{"formula": "amorphous oxide of Ga and Zn in the atomic ratio 1:1", "case": "Ga atom (bonded to 5 O at 1.86 to 2.14 Å), sample 4, generated by quenching, no defect introduced", "xc": "LAK on r²SCAN geometries", "remark": "such values missed their lab check; a learned potential made the glass", "C_Q (e²qQ/h) of ⁷¹Ga [MHz]": 12.7}
{"formula": "ZnO with 4.17% cation-site Al doping compensated by 2.08% cation-site vacancies in the layered-hexagonal (h-BN-type) phase, layers held planar", "case": "unstressed, disorder represented by a single Zn45Al2O48 quasirandom cell", "xc": "HSE06 on r²SCAN+rVV10 geometries", "remark": "this method missed its lab check", "calculated E_g (counting any defect levels) [eV]": 2.71}
{"formula": "reaction Ru(tmm)(CO)3* → Ru(CH2C(CH)CH2)(CO)3* + H* on Al-terminated RuAl(100) precovered with 5.0 C2H5 per nm²", "case": "1.61 nm² cell, tmm: trimethylenemethane", "xc": "rev-vdW-DF2", "remark": "this method missed its lab check on clean surfaces' barriers", "transition-state energy relative to the adsorbed reactant [eV]": 2.49, "energy of the activated complex relative to the reactant in the gas phase [eV]": 2.14}
{"formula": "amorphous In-Zn oxide (In:Zn = 1:3)", "case": "In atom (bonded to 5 O at 2.09 to 2.15 Å), defect-free, quenched sample 7", "xc": "LAK on r²SCAN geometries", "remark": "such values missed their lab check, which had only other elements; a learned potential made the glass", "C_Q (e²qQ/h) of ¹¹⁵In [MHz]": 189}
{"formula": "H-covered Si(001)-2×1, strained by −3.0% in its plane", "case": "neutral Al atom on Si's site, 2.22 nm² cell", "xc": "HSE06-D3(BJ)//r²SCAN+rVV10", "remark": "r2SCAN+rVV10 missed its lab check; its electronic state is in doubt", "segregation energy from the ninth atomic layer to the top atomic layer, with that site's H gone to the gas as ½ H2 (negative if favourable) [eV]": -0.35}
{"formula": "amorphous oxide of In and Zn in the atomic ratio 1:1", "case": "O atom (of a hydroxyl; neighbours Zn at 2.03 Å (which has 4 O), In at 2.22 Å (6 O), In at 2.41 Å (5 O); H at 0.980 Å; 0.98 Å from the defect) at interstitial H (charge +1; as a hydroxyl; nearest metals In at 2.4 Å, Zn at 2.4 Å, In at 2.7 Å, Zn at 2.7 Å and In at 2.7 Å)", "xc": "r²SCAN ΔSCF", "remark": "a learned potential made the glass; without the cell's charged background, about 0.2 eV higher per unit of positive charge", "O 1s core-level shift (CLS) from the mean O binding energy in the pristine film [eV]": 1.59}
{"formula": "hydroxylated bixbyite In2O3(111) with 3.4 OH per nm² in bridging sites", "case": "etch step *In + *OH + HF(g) + HF(g) → *In-F + HF(g) + H2O(g) (HF turning OH into H2O, with a second HF as the proton's relay), cell area 1.78 nm²", "xc": "RPBE//r²SCAN+rVV10", "remark": "not checked against measurements; includes a rearrangement after desorption", "energy cost of releasing both volatile products from the surface into the gas phase [eV]": 0.79}
{"formula": "near-interfacial V_O in an amorphous Y2O3/SiO2 bilayer, both layers amorphous", "case": "site with 1 Si and 3 Y neighbors in amorphous Y2O3, 0.7 Å away from interface 1, electron chemical potential at the a-Y2O3 VBM, with respect to O2 molecules", "xc": "DFT-HSE06", "remark": "one site in one model; a nearby site is lower; a lower state of another sort isn't counted; not checked against measurements", "defect formation energy in charge state +1 [eV]": 3.60}
{"formula": "monoclinic ZrO2", "sg": "P21/c", "case": "Y_Zr-C_O complex, charge +2, spin 1/2, on the O site with 3 Zr at a mean 2.09 Å, about C1 symmetry, nucleus: Zr with 6 O at 2.07 to 2.24 Å and 1 C at 2.31 Å, 2.31 Å from the atom with the most spin", "xc": "PBEsol on HSE06 geometries", "C_Q(⁹¹Zr) [MHz]": 35.6, "Voronoi spin population of the atom [electrons]": 0.119}
{"formula": "α-cristobalite SiO2(101) with 4.9 single silanols per nm²", "case": "band of the O-H stretch of hydrogen-bonded OH bonded to Si (the lower in wavenumber of 2 such; one mode per cell) at the reacting site after the step Hf-O-H* + InMe3 → Hf-O-InMe2* + CH4 (earlier: HfCl4 binds at O-H and loses Cl as HCl, then H2O replaces the grafted group's Cl with OH, releasing HCl (three times)), 1.6 nm² cell", "xc": "r²SCAN+rVV10", "remark": "such values missed their lab check in r2SCAN+rVV10; the product may have lower forms; rough for a hydrogen-bonded group", "anharmonicity-corrected wavenumber (Morse model) [1/cm]": 2613}
{"formula": "amorphous oxide of In and Ga in the atomic ratio 3:1", "case": "O atom (bonded to 3 In and 1 Ga; 3.46 Å from the defect) at interstitial H (charge -1; as H on metal; nearest metals In at 1.9 Å, In at 1.9 Å, In at 2.4 Å, In at 3.1 Å and In at 3.2 Å)", "xc": "HSE06 on r²SCAN geometries", "remark": "such values missed their lab check; a learned potential made the glass; usually not the lowest form at this charge; the sign means little, as η is near 1", "¹⁷O quadrupolar coupling constant C_Q [MHz]": -1.07}
{"formula": "a free-standing (101) film of 5 cation layers cut from tetragonal (P42/nmc) Hf0.5Zr0.5O2", "case": "indexed on a 3.6 × 3.6 × 5.2 Å cell, Hf and Zr in alternate planes, with 1 NH3 taken up on each face per 45 Å² cell", "xc": "r²SCAN on r²SCAN+rVV10 geometries", "remark": "not checked against measurements; the bare film is only metastable; it may have no barrier to the lower form; only metastable", "mean NH3 uptake energy per molecule, relative to the adsorbate-free film (negative if downhill) [eV]": -1.260}